{"formula": "Si3GeC2O4", "sg": "C2", "case": "sheet, 2 layers", "xc": "r2SCAN+D3(BJ)", "remark": "doubtful", "EA [eV]": 4.11}
{"formula": "rutile germania", "case": "(101) slab, film 7.3 angstroms in thickness", "xc": "HSE06@PBE", "EA [eV]": 4.54}